Simulation summary

Calculations on La4NiN [C2/m] with r2SCAN yield a net magnetic moment μ of 0.00 μB/atom.

With r2SCAN, we obtain for NbZr<sub>11</sub>Cs<sub>2</sub>Te<sub>8</sub> [Cmmm] a net magnetic moment μ of 0.00 μB/atom.